DFT results

Mo(CO)₆ on H-precovered Mo(321) (10.8 H/nm²), 1.67 nm² cell by rev-vdW-DF2 (remark: it may split as it lands) → shortest molybdenum-molybdenum bond from adsorbate to surface 2.94 Å, shortest C-Mo distance (adsorbate C, surface Mo) 2.07 Å, shortest O-Mo distance (adsorbate O, surface Mo) 2.09 Å, d_max(Mo-C) within the adsorbate 2.46 Å, d_max(C-O) within the adsorbate 1.42 Å